DFT results

Crystal  Symmetry  Method  Result
Ba4SrF10  I4/m  r2SCAN meta-GGA  √⟨u_c²⟩ of Ba at 298 K 0.089 angstrom; r.m.s. amplitude of thermal vibration of Ba transverse to the c-axis at T = 298 K 0.090 angstrom; √⟨u_c²⟩ of Sr at 298 K 0.090 angstrom; r.m.s. amplitude of thermal vibration of Sr transverse to the c-axis at T = 298 K 0.090 angstrom; √⟨u_c²⟩ of F at 298 K 0.112 angstrom; r.m.s. amplitude of thermal vibration of F transverse to the c-axis at T = 298 K 0.112 angstrom
Rb2Cd(SeO3)2  R-3m, rhombohedral  r2SCAN meta-GGA  √⟨u_c²⟩ of O at 298 K 0.132 angstrom; r.m.s. amplitude of thermal vibration of O transverse to the c-axis at T = 298 K 0.126 angstrom
YNbRh2Bi2  Pmn21, orthorhombic  r2SCAN meta-GGA  √⟨u_a²⟩ of Y at 298 K 0.072 angstrom; b-axis RMS displacement of Y at 298 K 0.076 angstrom; √⟨u_c²⟩ of Y at 298 K 0.072 angstrom; √⟨u_a²⟩ of Nb at 298 K 0.071 angstrom; b-axis RMS displacement of Nb at 298 K 0.067 angstrom; √⟨u_c²⟩ of Nb at 298 K 0.068 angstrom
NaBa3TaO6  R-3c, rhombohedral  r2SCAN meta-GGA  √⟨u_c²⟩ of Na at 298 K 0.086 angstrom; r.m.s. amplitude of thermal vibration of Na transverse to the c-axis at T = 298 K 0.118 angstrom; √⟨u_c²⟩ of Ba at 298 K 0.084 angstrom; r.m.s. amplitude of thermal vibration of Ba transverse to the c-axis at T = 298 K 0.085 angstrom; √⟨u_c²⟩ of Ta at 298 K 0.065 angstrom; r.m.s. amplitude of thermal vibration of Ta transverse to the c-axis at T = 298 K 0.065 angstrom
FeCo3Ga2  P4/mmm, tetragonal  r2SCAN meta-GGA  √⟨u_c²⟩ of Fe at 298 K 0.062 angstrom; r.m.s. amplitude of thermal vibration of Fe transverse to the c-axis at T = 298 K 0.060 angstrom; √⟨u_c²⟩ of Co at 298 K 0.067 angstrom; r.m.s. amplitude of thermal vibration of Co transverse to the c-axis at T = 298 K 0.066 angstrom; √⟨u_c²⟩ of Ga at 298 K 0.066 angstrom; r.m.s. amplitude of thermal vibration of Ga transverse to the c-axis at T = 298 K 0.066 angstrom
LaC6N9  Cmcm, orthorhombic  r2SCAN meta-GGA  √⟨u_a²⟩ of N at 298 K 0.136 angstrom; b-axis RMS displacement of N at 298 K 0.171 angstrom; √⟨u_c²⟩ of N at 298 K 0.174 angstrom
LiNdTi2O6  Pmc21  r2SCAN meta-GGA  √⟨u_a²⟩ of Li at 298 K 0.125 angstrom; b-axis RMS displacement of Li at 298 K 0.130 angstrom; √⟨u_c²⟩ of Li at 298 K 0.118 angstrom; √⟨u_a²⟩ of Nd at 298 K 0.064 angstrom; b-axis RMS displacement of Nd at 298 K 0.065 angstrom; √⟨u_c²⟩ of Nd at 298 K 0.065 angstrom
Cs2TiOF4  Cmcm, orthorhombic  r2SCAN meta-GGA  √⟨u_a²⟩ of O at 298 K 0.161 angstrom; b-axis RMS displacement of O at 298 K 0.132 angstrom; √⟨u_c²⟩ of O at 298 K 0.249 angstrom; √⟨u_a²⟩ of F at 298 K 0.188 angstrom; b-axis RMS displacement of F at 298 K 0.228 angstrom; √⟨u_c²⟩ of F at 298 K 0.185 angstrom
CoVO4  C2/m, monoclinic  r²SCAN+U  √⟨u_a²⟩ of O at 298 K 0.073 angstrom; b-axis RMS displacement of O at 298 K 0.073 angstrom; √⟨u_c²⟩ of O at 298 K 0.075 angstrom
Ba3(PSe4)(PO4)  P-1, triclinic  r2SCAN meta-GGA  √⟨u_a²⟩ of O at 298 K 0.118 angstrom; b-axis RMS displacement of O at 298 K 0.134 angstrom; √⟨u_c²⟩ of O at 298 K 0.130 angstrom; √⟨u_a²⟩ of Se at 298 K 0.151 angstrom; b-axis RMS displacement of Se at 298 K 0.162 angstrom; √⟨u_c²⟩ of Se at 298 K 0.140 angstrom
Dy2O2(CN2)  P-3m1, trigonal  r2SCAN meta-GGA  √⟨u_c²⟩ of Dy at 298 K 0.067 angstrom; r.m.s. amplitude of thermal vibration of Dy transverse to the c-axis at T = 298 K 0.069 angstrom; √⟨u_c²⟩ of C at 298 K 0.073 angstrom; r.m.s. amplitude of thermal vibration of C transverse to the c-axis at T = 298 K 0.088 angstrom; √⟨u_c²⟩ of O at 298 K 0.079 angstrom; r.m.s. amplitude of thermal vibration of O transverse to the c-axis at T = 298 K 0.078 angstrom
FeAlO(PO4)  P21/c  r²SCAN+U  √⟨u_a²⟩ of Fe at 298 K 0.092 angstrom; b-axis RMS displacement of Fe at 298 K 0.079 angstrom; √⟨u_c²⟩ of Fe at 298 K 0.083 angstrom; √⟨u_a²⟩ of Al at 298 K 0.075 angstrom; b-axis RMS displacement of Al at 298 K 0.072 angstrom; √⟨u_c²⟩ of Al at 298 K 0.073 angstrom
SrHfTe3  C2/m, monoclinic  r²SCAN+rVV10  √⟨u_a²⟩ of Te at 298 K 0.115 angstrom; b-axis RMS displacement of Te at 298 K 0.109 angstrom; √⟨u_c²⟩ of Te at 298 K 0.120 angstrom
Zn2As2O7  C2/c, monoclinic  r2SCAN meta-GGA  √⟨u_a²⟩ of Zn at 298 K 0.105 angstrom; b-axis RMS displacement of Zn at 298 K 0.079 angstrom; √⟨u_c²⟩ of Zn at 298 K 0.101 angstrom; √⟨u_a²⟩ of As at 298 K 0.084 angstrom; b-axis RMS displacement of As at 298 K 0.081 angstrom; √⟨u_c²⟩ of As at 298 K 0.077 angstrom
BiSF  Pnma, orthorhombic  r²SCAN+rVV10  √⟨u_a²⟩ of Bi at 298 K 0.114 angstrom; b-axis RMS displacement of Bi at 298 K 0.100 angstrom; √⟨u_c²⟩ of Bi at 298 K 0.119 angstrom; √⟨u_a²⟩ of S at 298 K 0.096 angstrom; b-axis RMS displacement of S at 298 K 0.088 angstrom; √⟨u_c²⟩ of S at 298 K 0.094 angstrom
Cs3V2Br9  P63/mmc, hexagonal  r²SCAN+U+rVV10  √⟨u_c²⟩ of Cs at 298 K 0.171 angstrom; r.m.s. amplitude of thermal vibration of Cs transverse to the c-axis at T = 298 K 0.162 angstrom; √⟨u_c²⟩ of V at 298 K 0.132 angstrom; r.m.s. amplitude of thermal vibration of V transverse to the c-axis at T = 298 K 0.131 angstrom; √⟨u_c²⟩ of Br at 298 K 0.156 angstrom; r.m.s. amplitude of thermal vibration of Br transverse to the c-axis at T = 298 K 0.150 angstrom
HoCr6Ge6  Amm2, orthorhombic  r2SCAN meta-GGA  √⟨u_a²⟩ of Ge at 298 K 0.063 angstrom; b-axis RMS displacement of Ge at 298 K 0.087 angstrom; √⟨u_c²⟩ of Ge at 298 K 0.085 angstrom
CaCu5-type NdPt5  -  r2SCAN meta-GGA  √⟨u_c²⟩ of Nd at 298 K 0.143 angstrom; r.m.s. amplitude of thermal vibration of Nd transverse to the c-axis at T = 298 K 0.087 angstrom; √⟨u_c²⟩ of Pt at 298 K 0.063 angstrom; r.m.s. amplitude of thermal vibration of Pt transverse to the c-axis at T = 298 K 0.085 angstrom
BaSr2CrO5  I4/mcm, tetragonal  r²SCAN+U  √⟨u_c²⟩ of O at 298 K 0.111 angstrom; r.m.s. amplitude of thermal vibration of O transverse to the c-axis at T = 298 K 0.111 angstrom
NaCu2(SeO4)2(OH)2  C2/m, monoclinic  r2SCAN meta-GGA  √⟨u_a²⟩ of O at 298 K 0.126 angstrom; b-axis RMS displacement of O at 298 K 0.121 angstrom; √⟨u_c²⟩ of O at 298 K 0.133 angstrom
KCaUCl6  P-31c, trigonal  r²SCAN+U  √⟨u_c²⟩ of K at 298 K 0.179 angstrom; r.m.s. amplitude of thermal vibration of K transverse to the c-axis at T = 298 K 0.193 angstrom; √⟨u_c²⟩ of Ca at 298 K 0.205 angstrom; r.m.s. amplitude of thermal vibration of Ca transverse to the c-axis at T = 298 K 0.154 angstrom; √⟨u_c²⟩ of U at 298 K 0.201 angstrom; r.m.s. amplitude of thermal vibration of U transverse to the c-axis at T = 298 K 0.150 angstrom
TlCu(CO3)(OH)  P63/m, hexagonal  r²SCAN+rVV10  √⟨u_c²⟩ of C at 298 K 0.104 angstrom; r.m.s. amplitude of thermal vibration of C transverse to the c-axis at T = 298 K 0.109 angstrom; √⟨u_c²⟩ of O at 298 K 0.111 angstrom; r.m.s. amplitude of thermal vibration of O transverse to the c-axis at T = 298 K 0.140 angstrom
Ca3Mg2Cu2P4  P-3m1, trigonal  r2SCAN meta-GGA  √⟨u_c²⟩ of P at 298 K 0.091 angstrom; r.m.s. amplitude of thermal vibration of P transverse to the c-axis at T = 298 K 0.078 angstrom
NiGaO3  P-1, triclinic  r²SCAN+U  √⟨u_a²⟩ of O at 298 K 0.065 angstrom; b-axis RMS displacement of O at 298 K 0.064 angstrom; √⟨u_c²⟩ of O at 298 K 0.067 angstrom
Ba3As2O  Pbam, orthorhombic  r²SCAN+rVV10  √⟨u_a²⟩ of Ba at 298 K 0.117 angstrom; b-axis RMS displacement of Ba at 298 K 0.118 angstrom; √⟨u_c²⟩ of Ba at 298 K 0.101 angstrom; √⟨u_a²⟩ of As at 298 K 0.117 angstrom; b-axis RMS displacement of As at 298 K 0.119 angstrom; √⟨u_c²⟩ of As at 298 K 0.117 angstrom
Zr3NiO  Cmcm  r2SCAN meta-GGA  √⟨u_a²⟩ of O at 298 K 0.074 angstrom; b-axis RMS displacement of O at 298 K 0.074 angstrom; √⟨u_c²⟩ of O at 298 K 0.073 angstrom
Sr2PdHfO6  P21/c, monoclinic  r2SCAN meta-GGA  √⟨u_a²⟩ of Hf at 298 K 0.054 angstrom; b-axis RMS displacement of Hf at 298 K 0.054 angstrom; √⟨u_c²⟩ of Hf at 298 K 0.055 angstrom; √⟨u_a²⟩ of O at 298 K 0.084 angstrom; b-axis RMS displacement of O at 298 K 0.090 angstrom; √⟨u_c²⟩ of O at 298 K 0.086 angstrom
Sr2Cu2ZrSe5  C2/m, monoclinic  r2SCAN meta-GGA  √⟨u_a²⟩ of Zr at 298 K 0.108 angstrom; b-axis RMS displacement of Zr at 298 K 0.106 angstrom; √⟨u_c²⟩ of Zr at 298 K 0.103 angstrom; √⟨u_a²⟩ of Se at 298 K 0.101 angstrom; b-axis RMS displacement of Se at 298 K 0.097 angstrom; √⟨u_c²⟩ of Se at 298 K 0.104 angstrom
double perovskite Sr2FeSbO6  P21/c, monoclinic  r²SCAN+U  √⟨u_a²⟩ of Sb at 298 K 0.051 angstrom; b-axis RMS displacement of Sb at 298 K 0.051 angstrom; √⟨u_c²⟩ of Sb at 298 K 0.051 angstrom; √⟨u_a²⟩ of O at 298 K 0.088 angstrom; b-axis RMS displacement of O at 298 K 0.094 angstrom; √⟨u_c²⟩ of O at 298 K 0.089 angstrom
BiCoSeO6  P-31c, trigonal  r²SCAN+U  √⟨u_c²⟩ of O at 298 K 0.084 angstrom; r.m.s. amplitude of thermal vibration of O transverse to the c-axis at T = 298 K 0.076 angstrom
CaSn2F6  C2/c  r2SCAN meta-GGA  √⟨u_a²⟩ of F at 298 K 0.137 angstrom; b-axis RMS displacement of F at 298 K 0.155 angstrom; √⟨u_c²⟩ of F at 298 K 0.144 angstrom
Bi2MgHfO6  R3  r2SCAN meta-GGA  √⟨u_c²⟩ of O at 298 K 0.093 angstrom; r.m.s. amplitude of thermal vibration of O transverse to the c-axis at T = 298 K 0.094 angstrom